Simulation summary

r2SCAN run on amorphous InGaZnO4 (a-InGaZnO4), O atom (bonded to 3 Ga; 3.18 Å from the defect) at interstitial H (charge -1; as a hydroxyl; nearest metals Ga at 2.4 Å, Ga at 2.6 Å, Zn at 2.9 Å, In at 2.9 Å and Zn at 3.0 Å) (remark: such values missed their lab check; a learned potential made the glass; it may ionize in a larger cell; metals trap two of the electrons, and in HSE06 such forms are almost never as stable as charge +1; includes a lasting rearrangement of the glass) finished: quadrupole coupling C_Q of ¹⁷O = 5.56 MHz, field-gradient asymmetry η = 0.15